Computed values

We ran HSE06 on orthorhombic Sc3SbTe2 (#71) and found that its formation energy is -1.24 eV/atom.
We ran HSE06 on Ba2ZnTe2F2 (P-4m2) and found that its formation energy is -2.48 eV/atom.
When monoclinic CaMgYWO6 (#8) is calculated with SCAN (remark: doubtful: it includes the strain energy of another functional's geometry), the formation energy is -2.94 eV/atom.
When Rb4IBr3F4 (Amm2) is calculated with HSE06, the formation energy is -1.87 eV/atom.
When Cs3KAu2Bi2 (Pm) is calculated with AM05, the formation energy is -0.38 eV/atom.
When Ir2ZnAl (P4/mmm) is calculated with r2SCAN, the formation energy is -0.68 eV/atom.
We ran r2SCAN on tetragonal NiGe (#129) and found that its formation energy is -0.14 eV/atom.
When Hg4S2SeTe (P3m1) is calculated with LDA (remark: doubtful: it includes the strain energy of another functional's geometry), the formation energy is -0.19 eV/atom.
When rhombohedral Sr2AgO2Br (#166) is calculated with r2SCAN, the formation energy is -2.22 eV/atom.
When hexagonal Ni3Sb (#194) is calculated with PBEsol, the formation energy is -0.17 eV/atom. Experimentally, Ni3Sb (δ, Pmmn) has a formation enthalpy of -75.3 kJ/mol.
We ran HSE06 on hexagonal Ba2MgCl6 (#189) and found that its formation energy is -2.33 eV/atom.
When tetragonal Ta3NbMo2 (#123) is calculated with LDA, the formation energy is -0.13 eV/atom.